1. copper indium telluride (CuInTe₂) (Pmc2₁, orthorhombic): the study of doping limits (r2SCAN+rVV10, against HSE06's band edges) p-type doping limit above the valence-band top -0.30 eV, n-type doping limit below the conduction-band bottom 0.25 eV
2. NiS₂O₇ (P2₁/c, monoclinic): r2SCAN+U largest atomic moment 1.75 μB, magnetisation 0.00 T, lead of parallel spins over the best other order -4 meV per magnetic atom
3. TlCuGaO4 (P21/m): r²SCAN formation energy -1.22 eV/atom
4. ruthenium diboride (RuB₂) (R-3m, rhombohedral), (10-11) face, slab: large: RPBE adsorption energy of H2O by RPBE -0.38 eV, adsorption energy of NH3 by RPBE -1.20 eV, adsorption energy of H2O less that of NH3 by RPBE 0.82 eV
5. ScAlGeO₅ (Pbam, orthorhombic), (201) face: r²SCAN surface energy 1.36 J/m2
6. Ba₃ZnO₄ (I-43d, cubic): r²SCAN bulk modulus 58 GPa
7. Sc₃AlO₆ (Ia-3, cubic): r²SCAN volume 11.1 Å³/atom
8. Rb2Ir2PtGe3 (P-42m): r²SCAN density 7.39 g/cm³, energy above competing phases -1 meV/atom, cohesive energy 4.55 eV/atom, states at Fermi level 0.27 per eV per atom
9. Sr₁₂IrTa₇O₃₂ (P1, triclinic): HSE06 calculated band gap with spin-orbit coupling 1.98 eV, density 6.30 g/cm³, energy above competing phases 65 meV/atom
10. Ca₂BiAlO₆ (P2₁/c, monoclinic): r2SCAN+rVV10 volume 11.6 Å³/atom
11. InAlSiS₄ (I222, orthorhombic): r²SCAN formation energy -0.89 eV/atom
12. Y₆Zr₃N₈F₂ (R-3m, rhombohedral): LDA density 6.46 g/cm³, energy above competing phases 18 meV/atom, states at Fermi level 0.21 per eV per atom
13. Ag₂AuSc₂GaO₆ (P-3m1, trigonal): r²SCAN density 7.01 g/cm³, cohesive energy 5.18 eV/atom
14. orthorhombic tungsten dioxide (Pnma, orthorhombic): r2SCAN+U shear modulus 135 GPa, Young's modulus 341 GPa
15. Ga2SnGeTe2 (R3m): r2SCAN+rVV10 volume 29.9 Å³/atom
16. Ba₉Ge₃N₁₀ (P6₃/m, hexagonal), compare: mixture: LDA volume in LDA 20.36 Å³ per atom, formation energy in LDA -0.752 eV per atom